Computed values

crystal & symmetry & method & result \\
\hline
Zn3SiO5 & No. 160 & r2SCAN & calculated Eg 2.48 eV \\
Tl2PbHfS4 & No. 15 & r2SCAN+rVV10 & D_calc 7.59 g/cm³; E_hull (compound itself excluded from the hull) -9 meV/atom; cohesive energy Ec 4.41 eV per atom \\